Crystal  Space group  System  Functional  Remark  Result
amorphous indium zinc oxide with an atomic In:Zn ratio of 1:3  -  O atom (bonded to 1 In and 3 Zn; 3.15 Å from the defect) at an O vacancy (charge +2; the missing O was bonded to 1 In and 3 Zn; nearest metals Zn at 2.2 Å, Zn at 2.4 Å, Zn at 2.4 Å, In at 2.6 Å and Zn at 3.1 Å)  LAK on r²SCAN geometries  such values missed their lab check; a learned potential made the glass  NQCC C_Q for ¹⁷O 2.57 MHz
HfSiO4  I4_1/amd  point defect Be_Hf  r²SCAN  -  Bader charge of the Be atom in charge state +2 1.78 e; Bader charge of the Be atom in charge state -2 1.78 e
a single Ag adatom on Ir(111) under 1.5% of biaxial compression  -  -  GGA-PBEsol  the same calculation in r2SCAN+rVV10 missed its lab check on metal adatoms  E_ads (vs. isolated atom, negative = bound) -2.830 eV
third transition state in the aqueous cleavage of the Si-Si bond of SiF3-SiF3 (a cluster model of silicon) by OH⁻  -  3 further explicit waters, etchant at 1 mol/L, associative path; at this point: Si-O forms  B3LYP-D4/C-PCM  the vibrations don't confirm a saddle  length of the Si–Si bond to the leaving group 5.115 Å; magnitude of the imaginary wavenumber 28 cm⁻¹; interatomic distance r(Si-O) for the developing bond 2.830 Å; entering group–reaction centre–leaving group angle 54 °
gas-phase dissociative electron attachment e⁻ + SbCl2(NEtMe) → SbCl(NEtMe)⁻ + Cl  -  -  r²SCAN-D4//ωB97X-D3(BJ)  not checked against measurements  thermodynamic threshold energy at 0 K 2.08 eV
Zn at the Σ7 (0001) twist grain boundary in hcp Ru  -  0.75 solute atoms per nm²  RPBE  the same calculation in r2SCAN missed its lab check  segregation energy at the most stable site, relative to the most stable site in bulk Ru (negative = bound) -0.62 eV
gaseous MoOCl3  -  name: trichlorooxomolybdenum  G0W0@ωB97X-D3(BJ)//ωB97X-D3(BJ)  not checked against measurements  binding energy of occupied level 1 counted down from the HOMO, degenerate levels counted once 9.2 eV; binding energy of occupied level 2 counted down from the HOMO, degenerate levels counted once 11.8 eV; binding energy of occupied level 3 counted down from the HOMO, degenerate levels counted once 12.0 eV; binding energy of occupied level 4 counted down from the HOMO, degenerate levels counted once 12.1 eV; binding energy of occupied level 5 counted down from the HOMO, degenerate levels counted once 12.3 eV; binding energy of occupied level 6 counted down from the HOMO, degenerate levels counted once 12.8 eV
bare Si0.5Ge0.5(100)-p(2×2) with asymmetric dimers  -  one impact of a neutral 50 eV Ar atom, target at 0 K, bombarded at normal incidence, line of incidence 0.80 Å from Ge in the surface plane and 1.81 Å from Ge 1.5 Å beneath it, depth zero at the highest host atom, negative on the vacuum side  r²SCAN molecular dynamics  one trajectory, not a mean  projectile–nearest-atom separation at 24.1 fs 1.62 Å; projectile–nearest-atom separation at 30.4 fs 2.42 Å; projectile–nearest-atom separation at 42.5 fs 2.83 Å; projectile–nearest-atom separation at 75.5 fs 2.38 Å; projectile–nearest-atom separation at 198.7 fs 3.47 Å; projectile–nearest-atom separation at 276.7 fs 3.96 Å